First-principles data

HLE17 gives C8H8O2Te2 (P-1, No. 2) (P = 6 GPa) a DOS within ~0.4 eV of EF of 0.087 states/eV per atom.